TeO2 in C2/c, (010) surface, ending in Te over 2 O by r2SCAN+rVV10 -> energy of the lowest unoccupied surface state below the CBM 0.11 eV, direction-averaged surface stress (tensile positive) 0.1 N/m
strontium magnesium oxide (SrMgO2) in Pnma, orthorhombic, (100) surface, top layer Mg (out of SrMg), then a half-occupied layer of O, Sr (out of SrMg), O, O, SrMg, 2 O, SrMg and O by r²SCAN -> energy of the lowest unoccupied surface state below the CBM 1.47 eV, direction-averaged surface stress (tensile positive) 0.0 N/m
Li4Ca2MgSi2N6 in C2/m, (001) surface, ending in Li2Si over N by r²SCAN -> energy of the lowest unoccupied surface state below the CBM 1.36 eV, direction-averaged surface stress (tensile positive) 1.2 N/m
RhSiTe in P21/c, (100) surface, ending in Te over Rh by r²SCAN -> energy of the lowest unoccupied surface state below the CBM 0.12 eV, direction-averaged surface stress (tensile positive) 2.6 N/m
barium pyrosulfate in P-1, triclinic, (001) surface, top layer a half-occupied layer of Ba, then 3 O by r²SCAN -> energy of the lowest unoccupied surface state below the CBM 0.14 eV, direction-averaged surface stress (tensile positive) 0.1 N/m
Eu4OBr6 in P63mc, hexagonal, (10-10) surface, top layer Br, then 2 Br by r2SCAN+rVV10 -> energy of the lowest unoccupied surface state below the CBM 0.12 eV, direction-averaged surface stress (tensile positive) 0.3 N/m
Ag2P2O7 in C2/m, monoclinic, (11-1) surface, top layer O, then O by r²SCAN -> energy of the lowest unoccupied surface state below the CBM 0.19 eV, direction-averaged surface stress (tensile positive) 1.9 N/m
barium copper sulfur fluoride in P4/nmm, tetragonal, (100) surface, top layer BaCuSF, then BaCuSF by r²SCAN -> energy of the lowest unoccupied surface state below the CBM 0.22 eV, direction-averaged surface stress (tensile positive) -0.4 N/m